Computed values

SrTiO$_{3}$/SrHfO$_{3}$ superlattice (perovskite structure, (111) orientation), 1 and 3 cation planes in turn, stress-free by r²SCAN+rVV10 (remark: not checked against measurements) -> energy relative to 0.25 perovskite SrTiO3 + 0.75 perovskite SrHfO3 54.0 meV per formula unit